First-principles data

When RbCuTiTe2Se (P21/m) is calculated with r2SCAN+rVV10, the average Rb Bader charge is 0.79 e, the average Cu Bader charge is 0.19 e, the average Ti Bader charge is 1.62 e, the average Te Bader charge is -0.77 e and the average Se Bader charge is -1.06 e.